Simulation summary

crystal, symmetry, case, theory, remark, result
surface-fluorinated bixbyite In2O3(111) (3.4 × 10¹⁴ bridging F/cm²) after HF uptake of 0.6 × 10¹⁴ cm⁻², -, surface area of 1.78 nm² per cell, r2SCAN+rVV10, -, "q_O from Bader analysis before modification, averaged over surface O that will bond to 1 added H -1.24 e; avg. Bader partial charge, surface O carrying 1 added H, after modification -1.24 e; starting mean length of the surviving O–In back bonds at surface O to which 1 added H will be bonded 2.128 Å; mean d(O–In) of intact back bonds, post-modification, surface O with 1 added H 2.323 Å"
first intermediate in the aqueous oxidation of the Si-Si bond of SiH2(OH)-Si(SiH3)(GeH3)2 (a cluster model of SiGe) by H2O2, -, "3 further explicit waters, etchant at 1 mol/L, multistep oxidation; at this point: adduct", ωB97M-V/SMD//B3LYP-D4, -, WBI of the Si–Si bond to the leaving group 0.85; IAO charge on the central Si atom 0.92 e; leaving-silicon IAO charge -0.16 e
reaction Ru(chd)(CO)* → Ru(CO)* + chd* on Ru/Si-terminated CsCl-type RuSi(110), -, "chd: 1,3-cyclohexadiene", optB88-vdW//rev-vdW-DF2, "the same calculation in rev-vdW-DF2 missed its lab check; the path may rise further; only an estimate, as no saddle converged", "forward barrier Ea,fwd, referenced to the adsorbed reactant 1.54 eV"
O2 adsorbed on GaN(0001) with NH2 on 3/4 of the top Ga atoms and NH3 on the remaining 1/4, -, "intact molecule, surface coverage 0.95 nm^-2", r2SCAN+rVV10, the slab has an unscreened polarization field, minimum non-bonding separation of adsorbate O from surface H 2.64 Å; maximum change in O–O bond length upon adsorption 0.001 Å
Ga2O3 (amorphous), -, "Ga atom (neighbours O at 1.92, 1.94, 1.98 and 2.02 Å; H at 1.58 Å; nearest metal Ga at 3.00 Å; 1.58 Å from the defect) at interstitial H (charge -1; as H on metal; nearest metals Ga at 1.6 Å, Ga at 2.5 Å, Ga at 2.6 Å, Ga at 2.8 Å and Ga at 3.7 Å)", DFT-r2SCAN, such values missed their lab check; a learned potential made the glass; usually not the lowest form at this charge; includes a lasting rearrangement of the glass, nuclear quadrupole coupling constant C_Q of ⁷¹Ga -34.3 MHz; quadrupolar asymmetry 0.58
ferroelectric orthorhombic (Pca2_1) HfO2 with 3.12% uncompensated oxygen vacancies (per O site), -, "(111) thin film biaxially strained by +2%, Hf32O62 simulation cell", r2SCAN+rVV10, not checked against measurements, lattice parameter a 5.277 Å; lattice constant b 5.059 Å; lattice parameter c 5.059 Å
the gas-phase dissociative ionization e⁻ + tmeda → CH2NMe2⁺ + CH2NMe2 + 2 e⁻, -, parent molecule: tetramethylethylenediamine, PBE0-D3(BJ)//ωB97X-D3(BJ), -, thermodynamic energy threshold E_thr at 0 K 8.45 eV
product complex of the gas-phase silylation Ta((CH3)3CN)(N(CH3)2)3 + Si2H6 → Ta((CH3)3CN)(N(CH3)2)2(SiH3) + SiH3N(CH3)2, -, multiplicity = 1, r2SCAN-D4//ωB97X-D3(BJ), not checked against measurements, "H_rel (298 K, separated reactants as zero) 9.4 kJ mol⁻¹"
gas-phase silylation MoHCp(CO)3 + SiH4 → Mo(SiH3)Cp(CO)3 + H2, -, -, ωB97M-V//ωB97X-D3(BJ), not checked against measurements, enthalpy change from reactants to products at 298 K -25.5 kJ mol⁻¹; Gibbs free energy of reaction at 100 °C and 1 bar -13.3 kJ mol⁻¹; Gibbs free energy of reaction at 200 °C and 1 bar -10.4 kJ mol⁻¹; Gibbs free energy of reaction at 300 °C and 1 bar -7.9 kJ mol⁻¹; Gibbs free energy of reaction at 400 °C and 1 bar -5.6 kJ mol⁻¹
gaseous nacnac⁺, -, "singlet, rearranged, cation of: the neutral radical of the N,N'-dimethyl-2,4-pentanediiminato ligand", ωB97X-D3(BJ), -, distance between the closest pair of carbon and hydrogen atoms 1.088 Å; distance between the closest pair of carbon and nitrogen atoms 1.347 Å; shortest C-C distance 1.395 Å
copper disulphide (CuS2), "Pnnm, #58", "after r2SCAN structural relaxation, unit cell with c < a < b", DFT-HSE06, -, average carrier speed at the Fermi level 7.40 ×10⁵ m/s
amorphous SiO2 with 4.1 OH per nm², -, "bis(cyclopentadienyl)ruthenium adsorbed on a full inhibitor layer of bis(dimethylamino)dimethylsilane (bound by SiMe2(NMe2)2 + H* → SiC4H12N* + C2H7N; 2.1 per nm²), less one molecule per cell,, 1.45 nm² cell, gas at 10 Pa", transition-state theory on rev-vdW-DF2//r2SCAN+rVV10, not checked against measurements; one patch of a glass that a learned potential made; the reference layer relaxed to a lower form; the slab has a lower form; with estimated vibrations, "base-10 logarithm of the equilibrium fractional coverage of the intact adsorbate at 250 °C, without reactions -7.2"
thermal ALD cycle MoOCl3 / purge / HCOOH / purge for Mo on Mo(110), -, "doses: 10 Pa for 2 s then 100 Pa for 10 s, with 5 s purges", a mean-field microkinetic model on r2SCAN+rVV10//rev-vdW-DF2 (worse than guessing on published processes), "this model missed its lab check; saturation is unsure, as dense layers rebuild the surface; no growth of Mo, with solid MoO2 favoured; that may be false, as this functional puts deposition too far uphill", net number of Mo atoms deposited per unit area per cycle at 300 °C 0.00 atoms/nm²; net number of Mo atoms deposited per unit area per cycle at 400 °C 0.00 atoms/nm²
the gas-phase dissociative ionization e⁻ + BF2(NH3) → BF(NH3)⁺ + F + 2 e⁻, -, -, B2GP-PLYP-D3(BJ)//ωB97X-D3(BJ), not checked against measurements, thermodynamic energy threshold E_thr at 0 K 12.60 eV
surface reaction CH3CHCH* → CH3CCH* + H* on the Al-terminated γ-TiAl(110) surface, -, -, harmonic transition-state theory on r2SCAN+rVV10//rev-vdW-DF2, the same calculation in rev-vdW-DF2 missed its lab check on barriers; the saddle is mainly another motion than the bond's breaking; the slab's lower magnetic state isn't used, "log10 k_fwd (s⁻¹) at 200 °C 7.8; log10 k_fwd (s⁻¹) at 300 °C 8.7; log10 k_fwd (s⁻¹) at 400 °C 9.3; log10 kb (s⁻¹ per site, unit coverages) at 300 °C 1.7"
CaSn3, "Pm-3m, #221", -, PBEsol + Boltzmann transport with electron-phonon scattering, the same calculation in r2SCAN missed its lab check on Hall coefficients for a constant mean free path; the lattice has imaginary phonons at 295 K in one or more functionals, "ordinary RH at 295 K (low-field limit, negative if electron-like) 4.58 ×10⁻¹⁰ m³/C; phonon-limited μH(295 K) 26 cm2/V·s"
diffusion of the Ni vacancy along the Σ3 (111)[1-10] symmetric tilt grain boundary in fluorite NiSi2, -, -, RPBE, not checked against measurements, E_seg relative to the same defect in bulk NiSi2 (negative = bound) -0.09 eV
Re3N, "P-6m2, #187", r2SCAN-relaxed structure, r2SCAN with spin–orbit coupling + Boltzmann transport with a constant mean free path, the same calculation in r2SCAN missed its lab check, Hall carrier concentration nH at 295 K (from the magnitude of the mean RH) 13.2 ×10²² cm⁻³; Hall mobility per nm of mean free path at 295 K 0.548 cm2/V·s
a-Si3N4 surface bearing 4.3 NH2 groups and 4.3 NH groups per nm², -, "reaction N-H* + AlCl3 → N-AlCl2* + HCl, A = 1.16 nm² per cell", HSE06-D3(BJ)//r2SCAN+rVV10, not checked against measurements; its edge-sharing tetrahedra may be unusually reactive; one patch of a glass that a learned potential made; the slab has a lower form, reaction energy between isolated reactants and isolated products -1.18 eV
Co at the Σ13 (510)[001] symmetric tilt grain boundary in fcc Cu, -, "substituting for Cu 1.8 Å from the boundary plane, one solute atom per 0.98 nm²", DFT-r2SCAN, this method missed its lab check, segregation energy relative to a substitutional site in bulk Cu (negative = favorable segregation) 0.02 eV
wurtzite GaN with Mg on 12.5% of the cation sites and Ge on 12.5% of the cation sites, -, "stress-free, one quasi-random Ga36Mg6Ge6N48 cell", DFT-HSE06, the same calculation in r2SCAN+rVV10 missed its lab check, "ion-clamped dielectric constant perpendicular to c 5.02; ε∞,∥ 5.17"
antiparallel bilayer of GaSe-type AlS on H-MoTe2 in AbA CbbC stacking, -, "atomic planes listed from the bottom, A/B/C for anions, layers strained to share one in-plane unit cell", rev-vdW-DF2 with spin-orbit coupling, not checked against measurements, VBM at K relative to the vacuum level above -4.903 eV; VBM weight on layer 1 from the bottom 100 %; VBM weight on layer 2 from the bottom 0.00 %; conduction band edge at M with respect to the vacuum level above the slab -4.331 eV; proportion of the conduction-band-edge state localised in layer 1 from the bottom 4 %; proportion of the conduction-band-edge state localised in layer 2 from the bottom 96 %
"missing O atom with 2 H atoms added, near the boundary of amorphous HfO2 on amorphous SiO2", -, "d_int = 0.3 Å (in a-HfO2, from interface #1)", DFT-HSE06, one site in one model, "total spin moment in charge state -1 1 μ_B; largest local magnetic moment by Hirshfeld analysis, on Hf, charge state -1 0.35 μ_B"
ZrTiAs, "I4/mmm, #139", r2SCAN-relaxed structure, HSE06 + Boltzmann transport with a constant mean free path, the same calculation in r2SCAN missed its lab check; so anisotropic that a polycrystal's value can lie far from the mean, "ordinary RH (B ∥ a, B → 0, 295 K) 11.3 ×10⁻¹⁰ m³/C; weak-field ordinary Hall constant at 295 K for a c-axis field (positive if hole-like) 3.01 ×10⁻¹⁰ m³/C; 295 K ordinary Hall coeff. (low field, avg. over directions, − for electrons, + for holes) 8.52 ×10⁻¹⁰ m³/C"
COOH* fragmentation step giving CO* + OH* on a NiSi(111) slab with an Ni/Si mixed termination, -, -, RPBE//rev-vdW-DF2, -, "forward barrier Ea,fwd, referenced to the adsorbed reactant 0.51 eV"
"CH3NH2* dissociation into CH3NH* + H* on ScSi(010) (Sc/Si termination, c < a < b setting)", -, -, rev-vdW-DF2, this method missed its lab check; the program warned about an electronic state, "forward barrier Ea,fwd, referenced to the adsorbed reactant 0.99 eV"
ZnF2(ads) on Ru(0001), -, -, r2SCAN+rVV10//rev-vdW-DF2, the same calculation in rev-vdW-DF2 missed its lab check, "energy of adsorption (negative = exothermic) -2.29 eV; formation energy relative to Zn(s), HF(g) and H2(g) -1.71 eV"
Cl-decorated Σ9 [1-10] (221) symmetrical tilt GB in CsCl-type NiAl (Cl on Al sites), -, solute coverage 1.35 atoms/nm², LAK + Landauer transport, the same calculation in r2SCAN missed its lab check on pure metals' clean boundaries; a lower structure may exist; may not be converged, increase in resistance-area product over the clean boundary 0.020 fΩ m²; ASR (area-specific resistance) 1.20 fΩ m²; average probability of electron reflection 56.0 %; conductance per area from the Landauer formula 0.4654 ×10¹⁵ S/m²
Mo/Au(100) (single adatom), -, -, transition-state theory on RPBE with r2SCAN+rVV10's prefactor, "the same calculation in r2SCAN+rVV10 missed its lab check on barriers; the adatom is metastable, as it's lower once it enters or rearranges the surface; functionals disagree on its spin", hop frequency per pathway in the easiest direction at 25 °C 0.56 s⁻¹; hop frequency per pathway in the easiest direction at 100 °C 210 s⁻¹; hop frequency per pathway in the easiest direction at 250 °C 170000 s⁻¹; hop frequency per pathway in the easiest direction at 400 °C 7.3e+06 s⁻¹
isolated Al⁰–La⁰ atom pair, -, "pair energy minus the sum of the isolated-atom energies, lowest state found", scalar-relativistic MP2, not checked against measurements, interatomic potential energy U(r) at r = 2 Å 1.916 eV; interatomic potential energy U(r) at r = 2.2 Å -0.016 eV; interatomic potential energy U(r) at r = 2.4 Å -0.813 eV
CoCl(PH3)⁺ + Cl + 2e⁻ channel in electron ionization of gaseous CoCl2(PH3), -, -, r2SCAN-D4//ωB97X-D3(BJ), not checked against measurements, thermodynamic energy threshold E_thr at 0 K 11.27 eV
indium gallium zinc oxide (InGaZnO4), "P2/m, #10", "substitutional Sb impurity at the Ga site (SbGa), cation-ordered cell, M = 0 μB at charge +2, M = 1 μB at charge +1", DFT-HSE06, one charge is never the lowest (negative U), charge-state transition level (2+/+) referenced to the VBM 2.71 eV; charge-state transition level (2+/+) under the CBM 0.31 eV